## amorphous InGaO_x (In/Ga = 1/2), O atom (bonded to 3 Ga; 3.30 Å from the defect) at interstitial H (charge +1; as a hydroxyl; nearest metals Ga at 2.5 Å, Ga at 2.5 Å, Ga at 2.7 Å, Ga at 3.3 Å and Ga at 3.5 Å)
HSE06 on r2SCAN geometries results
remark: such values missed their lab check; a learned potential made the glass
oxygen-17 quadrupolar coupling C_Q: -6.27 MHz

## N dopant at the O site of amorphous Ga-Zn-O with cation ratio Ga:Zn = 1:5, for E$_F$ at the conduction band minimum and ½N$_2$ and ½O$_2$ reservoirs, at the oxygen site formerly bound to zinc at 1.88 and 1.90 Å and gallium at 1.98 Å
HSE06 (relaxed in HSE06) results
remark: a learned potential made the glass; not checked against measurements, and a related check on crystals missed; one site in one model; includes a lasting rearrangement of the glass
E$_f$ (q = +1): 5.12 eV
E$_f$ (q = -1): 3.88 eV

## O-loss channel forming SiBr$_2$⁻ in DEA to gaseous SiOBr$_2$
CCSD(T)//ωB97X-D3(BJ) results
remark: not checked against measurements
thermochemical threshold E$_{th}$(0 K): 4.01 eV

## Zn-Si co-doped wurtzite GaN with 4.17% Zn and 4.17% Si on the cation sites, stress-free, Ga$_{44}$Zn$_2$Si$_2$N$_{48}$ SQS supercell, one configuration
LDA results
remark: not checked against measurements
k$_t$^2: 1.7 %

## reaction cymene* + O* → cyclo[C(C(CH3)2)CHCHC(CH3)CHCH]* + OH* on Ru(10-11), cymene: p-cymene
r2SCAN+rVV10//rev-vdW-DF2 results
remark: the same calculation in rev-vdW-DF2 missed its lab check; the barrier may be too low, as DFT didn't follow the whole path
activation energy E$_a$ (reference: reactants adsorbed separately): 1.38 eV

## silicon, Si vacancy (V$_\text{Si}$), spin magnetic moments of 1 and 0 μB in charge states -1 and -2, respectively
DD-r2SCAN results
remark: the spin is unsure
transition level ε(1−/2−) measured from the VBM: 0.95 eV
transition level ε(1−/2−) measured down from the CBM: 0.20 eV

## the aqueous equilibrium [Al(H2O)6]³⁺ + F⁻ ⇌ [AlF(H2O)5]²⁺ + H2O
r2SCAN-D4/SMD//B3LYP-D4 with no outer waters results
remark: the same calculation in ωB97M-V/SMD missed its lab check; the method's mean absolute error on like measurements is 8.8 log units
base-10 logarithm of the binding constant K at 25 °C: 26.7

## the gas-phase reaction Al(CH3)3 + SiH3OH → Al(OSiH3)(CH3)2 + CH4, second reactant: a molecular model of a lone silanol, in its smallest model; surface modeled: silica
transition-state theory with Eckart tunneling on ωB97M-V//ωB97X-D3(BJ) results
remark: not checked against measurements; overstated, as the saddle lies below the reactants
common logarithm of the limiting high-pressure reaction probability per collision at 100 °C: -2.2
common logarithm of the limiting high-pressure reaction probability per collision at 200 °C: -2.8
common logarithm of the limiting high-pressure reaction probability per collision at 300 °C: -3.2
common logarithm of the limiting high-pressure reaction probability per collision at 400 °C: -3.5